CuAu2Te4 (C2/m), neutral B interstitial, 28-atom cell; PBEsol; near-Fermi-level density of states (DOS, window half-width ≈ 0.4 eV) 0.467 states/eV per atom
PdAl2 (Fm-3m), In substituting for Al, 1 in 32; HSE06 (remark: doubtful); near-Fermi-level density of states (DOS, window half-width ≈ 0.4 eV) 0.282 states/eV per atom
Si$_7$C$_3$ (I-4m2, tetragonal), neutral carbon-site vacancy (VC) (site 2 of 2), 50-atom cell; mBEEF; near-Fermi-level density of states (DOS, window half-width ≈ 0.4 eV) 0.137 states/eV per atom
Hf2ZrTiN4 (P4/mmm), Nb substituting for Zr, 1 in 4; r2SCAN+SOC; near-Fermi-level density of states (DOS, window half-width ≈ 0.4 eV) 0.366 states/eV per atom
Sr$_2$Cu$_4$AlGe$_3$ (strontium copper aluminum germanide) (P-4m2, tetragonal), neutral germanium-site vacancy (VGe) (4-fold site), 30-atom cell; PBEsol; near-Fermi-level density of states (DOS, window half-width ≈ 0.4 eV) 0.464 states/eV per atom
Ta$_5$Ti$_2$C$_7$ (tantalum titanium carbide) (R-3m, rhombohedral), scandium substituting for titanium (ScTi), 16.7% Sc; GAM; near-Fermi-level density of states (DOS, window half-width ≈ 0.4 eV) 0.289 states/eV per atom
Mn$_4$Co$_5$Ga intermetallic (P4/mmm, tetragonal), tin substituting for gallium (SnGa), 1 in 4; r²SCAN; near-Fermi-level density of states (DOS, window half-width ≈ 0.4 eV) 0.719 states/eV per atom; spin polarization near the Fermi level 50.37 %; total magnetization of the cell 68.69 μ_B; highest spin moment of any atom 3.246 μ_B
Rh$_2$AgSi (rhodium silver silicide) (P4/mmm, tetragonal), germanium substituting for silicon (GeSi), 1 in 8; PBEsol; near-Fermi-level density of states (DOS, window half-width ≈ 0.4 eV) 0.488 states/eV per atom
Ca$_3$Au$_9$Sn$_2$ intermetallic (C2/m, monoclinic), scandium substituting for calcium (ScCa) (18-fold site), 1 in 6; HSE06; near-Fermi-level density of states (DOS, window half-width ≈ 0.4 eV) 0.337 states/eV per atom
ordered Hf$_{1.5}$Zr$_{0.5}$NbN$_3$ (P-6m2, hexagonal), neutral nitrogen-site vacancy (VN) (next to 3 Hf and 3 Nb), 48-atom cell; MS-PBEl; near-Fermi-level density of states (DOS, window half-width ≈ 0.4 eV) 0.341 states/eV per atom
ZrRh$_5$P (zirconium rhodium phosphide) (P4/mmm, tetragonal), neutral rhodium-site vacancy (VRh) (12-fold site), 28-atom cell; r2SCAN+SOC; near-Fermi-level density of states (DOS, window half-width ≈ 0.4 eV) 0.754 states/eV per atom
LaY$_2$InO (lanthanum yttrium indium oxide) (P4/mmm, tetragonal), neutral boron interstitial defect (B$_{i}$), 30-atom cell; r²SCAN; near-Fermi-level density of states (DOS, window half-width ≈ 0.4 eV) 0.582 states/eV per atom
CrPd$_5$Te (chromium palladium telluride) (P4/mmm, tetragonal), iodine substituting for tellurium (ITe), 1 in 4; r²SCAN (remark: not the ground state); near-Fermi-level density of states (DOS, window half-width ≈ 0.4 eV) 0.823 states/eV per atom; spin polarization near the Fermi level 58.04 %; total magnetization of the cell 16.03 μ_B; highest spin moment of any atom 3.664 μ_B
D88 pentatitanium trisilicide, rhenium substituting for silicon (ReSi), 1 in 12; PBEsol; near-Fermi-level density of states (DOS, window half-width ≈ 0.4 eV) 0.786 states/eV per atom
La4RuAu3 (Pmm2); r²SCAN; near-Fermi-level density of states (DOS, window half-width ≈ 0.4 eV) 0.709 states/eV per atom; G$_{Hill}$ 20.15 GPa; Young's modulus (Voigt–Reuss–Hill average) 55.09 GPa; Voigt-Reuss-Hill Poisson ratio ν$_{VRH}$ 0.367; v$_L$ (polycrystal) 3.144 km/s; isotropic aggregate V$_S$ 1.442 km/s
HfTi2Ni2Si3 (Pm), Mn substituting for Ni (5-fold site), 1 in 8; HISS; near-Fermi-level density of states (DOS, window half-width ≈ 0.4 eV) 0.413 states/eV per atom
Pt$_2$Cu intermetallic (P-1, triclinic), neutral platinum-site vacancy (VPt) (site 2 of 4), 36-atom cell; r2SCAN+SOC; near-Fermi-level density of states (DOS, window half-width ≈ 0.4 eV) 0.796 states/eV per atom
Ge$_2$Si$_5$C (P3m1, trigonal), gallium substituting for silicon (GaSi) (site 3 of 5), 20% Ga; PBEsol; near-Fermi-level density of states (DOS, window half-width ≈ 0.4 eV) 0.166 states/eV per atom
V$_5$Ga$_2$Si (vanadium gallium silicide) (I4/mcm, tetragonal); WC; near-Fermi-level density of states (DOS, window half-width ≈ 0.4 eV) 0.632 states/eV per atom
V$_2$IrRh$_5$ intermetallic (Amm2, orthorhombic); WC; near-Fermi-level density of states (DOS, window half-width ≈ 0.4 eV) 0.707 states/eV per atom
Ca$_4$Cu$_3$Al intermetallic (Pmm2, orthorhombic); HISS; near-Fermi-level density of states (DOS, window half-width ≈ 0.4 eV) 0.513 states/eV per atom
RhCu$_2$Al$_4$ intermetallic (Cmmm, orthorhombic), neutral aluminum-site vacancy (VAl) (12-fold site), 42-atom cell; r²SCAN; near-Fermi-level density of states (DOS, window half-width ≈ 0.4 eV) 0.248 states/eV per atom
ordered Hf$_{0.75}$Ti$_{0.25}$SeTe (P3m1, trigonal); rMS-RPBEl; near-Fermi-level density of states (DOS, window half-width ≈ 0.4 eV) 0.318 states/eV per atom
B2 MnPd, silver substituting for manganese (AgMn), 25% Ag; AM05 (remark: not the ground state); near-Fermi-level density of states (DOS, window half-width ≈ 0.4 eV) 0.421 states/eV per atom; spin polarization near the Fermi level -31.83 %; total magnetization of the cell 13.37 μ_B; highest spin moment of any atom 3.872 μ_B
Sc2AsSb (R-3m); HSE06; near-Fermi-level density of states (DOS, window half-width ≈ 0.4 eV) 0.120 states/eV per atom
Rh$_6$PtGa intermetallic (C2/m, monoclinic), neutral platinum-on-rhodium antisite (PtRh) (next to 3 Ga, 1 Pt and 8 Rh), 32-atom cell; HISS; near-Fermi-level density of states (DOS, window half-width ≈ 0.4 eV) 0.692 states/eV per atom
Sc$_3$TiN$_4$ (scandium titanium nitride) (Cmmm, orthorhombic), neutral titanium-on-scandium antisite (TiSc) (site 1 of 2), 32-atom cell; LDA; near-Fermi-level density of states (DOS, window half-width ≈ 0.4 eV) 0.220 states/eV per atom
Co$_2$Pd$_3$Ni$_3$ intermetallic (Cm, monoclinic), neutral nickel-on-palladium antisite (NiPd) (next to 4 Co, 5 Ni and 3 Pd), 24-atom cell; SOGGA; near-Fermi-level density of states (DOS, window half-width ≈ 0.4 eV) 1.316 states/eV per atom; spin polarization near the Fermi level -66.32 %; total magnetization of the cell 20.14 μ_B; highest spin moment of any atom 1.870 μ_B
TiNb$_2$Si$_2$ (titanium niobium silicide) (P4/mbm, tetragonal), indium substituting for silicon (InSi), 1 in 12; r2SCAN+SOC; near-Fermi-level density of states (DOS, window half-width ≈ 0.4 eV) 0.324 states/eV per atom
CsTe$_2$O$_6$ (Fd-3m, cubic), neutral oxygen-site vacancy (VO), 36-atom cell; PBEsol; near-Fermi-level density of states (DOS, window half-width ≈ 0.4 eV) 0.057 states/eV per atom
La2Pd3NiGa2 (P3m1); r²SCAN; near-Fermi-level density of states (DOS, window half-width ≈ 0.4 eV) 0.571 states/eV per atom
Ag$_2$ZnF$_5$ (silver zinc fluoride) (Cmcm, orthorhombic); HISS; near-Fermi-level density of states (DOS, window half-width ≈ 0.4 eV) 0.330 states/eV per atom